r2SCAN+rVV10//rev-vdW-DF2 gives the surface reaction SiHOH_ads → SiOH_ads + H_ads on single-crystal Mo(321) (remark: the same calculation in rev-vdW-DF2 missed its lab check) an activation barrier from the adsorbed reactant of 0.02 eV.

r2SCAN+rVV10//rev-vdW-DF2 predicts that the reaction Cu(dmap)* → Cu* + dmap* on Al-terminated θ-CuAl2(001) (dmap: 1-dimethylamino-2-propoxide) (remark: the same calculation in rev-vdW-DF2 missed its lab check; the saddle has no imaginary mode on a rigid slab; the surface itself rearranges) has an activation barrier from the adsorbed reactant of 0.41 eV.

r2SCAN+rVV10//rev-vdW-DF2 predicts that the reaction Ru(EtCp)(dmpd)* → Ru(CH3C(CH)CHC(CH2)CH3)(EtCp)* + H* on Ru(0001) precovered with 1.3 dmpd per nm² (1.59 nm² cell, dmpd: 2,4-dimethylpentadienyl) (remark: the same calculation in rev-vdW-DF2 missed its lab check on clean surfaces' barriers) has an activation barrier from the adsorbed reactant of 0.59 eV.

RPBE//rev-vdW-DF2 predicts that the reaction Al(N(CH3)2)3* → Al(N(CH3)2)2* + N(CH3)2* on Al/Sc-terminated Al3Sc(111) has an activation barrier from the adsorbed reactant of 0.57 eV and an energy of the transition state relative to the gas-phase reactant of 0.25 eV.

r2SCAN+rVV10//rev-vdW-DF2 predicts that the elementary step CCCCC* → CCCC* + C* on TaSi₂(101̄2) with Si termination (remark: the same calculation in rev-vdW-DF2 missed its lab check; the surface itself rearranges) has an activation barrier from the adsorbed reactant of 1.32 eV.

RPBE//rev-vdW-DF2 gives the reaction cyclo[CH2CH2CH2CH2CH]* → cyclo[CH2CH2CH2CHCH]* + H* on Ni/Si-terminated NiSi(010) (axes b < a < c) an activation barrier from the adsorbed reactant of 1.10 eV.

optB88-vdW//rev-vdW-DF2 gives the reaction BC* → B* + C* on Si-terminated C54-TiSi2(111) (remark: the same calculation in rev-vdW-DF2 missed its lab check; the saddle has no imaginary mode on a rigid slab; the surface itself rearranges) an activation barrier from the adsorbed reactant of 1.65 eV.

r2SCAN+rVV10//rev-vdW-DF2 predicts that the reaction Al(CH3CH(CH2)CH3)2(Me-amd)* → Al(CH3CH(CH2)CH3)(Me-amd)* + CH3CH(CH2)CH3* on Al-terminated RuAl(100) (Me-amd: N,N'-dimethylacetamidinate) (remark: the same calculation in rev-vdW-DF2 missed its lab check) has an activation barrier from the adsorbed reactant of 0.68 eV and an energy of the transition state relative to the gas-phase reactant of -1.26 eV.

optB88-vdW//rev-vdW-DF2 predicts that the surface reaction CH₃C(O)CHCHCHCH_ads → CH₃C(O)CHCCHCH_ads + H_ads on single-crystal Ir(111) (remark: the same calculation in rev-vdW-DF2 missed its lab check) has an activation barrier from the adsorbed reactant of 0.55 eV.

optB88-vdW//rev-vdW-DF2 predicts that the breakup of the adsorbed nickel complex Ni(cyclo[CCHCHCHCH])(NO) into surface-bound Ni(NO) and cyclo[CCHCHCHCH] fragments on NiAl(110) terminated by aluminum and nickel (remark: the same calculation in rev-vdW-DF2 missed its lab check; the barrier may be too low, as DFT didn't follow the whole path; DFT didn't follow the whole path) has an activation barrier from the adsorbed reactant of 1.55 eV.

optB88-vdW//rev-vdW-DF2 gives the dissociation step Mo(NH₃)I(ad) → MoI(ad) + NH₃(ad) on β-Mo₂N(001) with mixed Mo/N termination (remark: the same calculation in rev-vdW-DF2 missed its lab check) an activation barrier from the adsorbed reactant of 0.79 eV.

RPBE//rev-vdW-DF2 gives the reaction C6H6* → cyclo[CCHCHCHCHCH]* + H* on N/Ti-terminated TiN(100) (remark: the reactant is unbound in this method, so this means little) an activation barrier from the adsorbed reactant of 1.31 eV.